DFT results

formula & symmetry & case & theory & result \\
\hline
Sn$_4$AgAu$_2$ & R-3m & - & WC & density of electronic states g(E) within roughly 0.2 eV on either side of the Fermi level 0.413 states/eV per atom \\
Cu$_3$Rh$_2$Mo$_3$ & R32 & - & SCAN & density of electronic states g(E) within roughly 0.2 eV on either side of the Fermi level 0.719 states/eV per atom \\
Ti$_5$HfC$_4$ & P3m1 & under 12 GPa & rev-vdW-DF2 & density of electronic states g(E) within roughly 0.2 eV on either side of the Fermi level 0.338 states/eV per atom \\
MnCrVGe & F-43m & -3.6% uniaxial strain parallel to [110] & DFT-LDA & density of electronic states g(E) within roughly 0.2 eV on either side of the Fermi level 1.097 states/eV per atom; Fermi velocity averaged over the Fermi surface 2.251 10⁵ m/s; maximum spin magnetic moment on a single atom 0.000 Bohr magnetons; spin polarization near E$_F$ -39.53 % \\
CaAg2Ge2 & I4/mmm & +1.5% biaxial strain in the (001) plane & AM05 & density of electronic states g(E) within roughly 0.2 eV on either side of the Fermi level 0.294 states/eV per atom \\
VTaSe$_4$ & P2/m & - & rev-vdW-DF2 & density of electronic states g(E) within roughly 0.2 eV on either side of the Fermi level 0.500 states/eV per atom; spin polarization near E$_F$ 16.63 %; maximum spin magnetic moment on a single atom 1.110 Bohr magnetons \\
InZr$_2$B & R-3m & - & HISS & density of electronic states g(E) within roughly 0.2 eV on either side of the Fermi level 0.389 states/eV per atom; Fermi velocity averaged over the Fermi surface 6.327 10⁵ m/s \\
L10 CuAu & P4/mmm & - & GW (G0W0@PBE) & density of electronic states g(E) within roughly 0.2 eV on either side of the Fermi level 0.293 states/eV per atom; Fermi velocity averaged over the Fermi surface 10.44 10⁵ m/s \\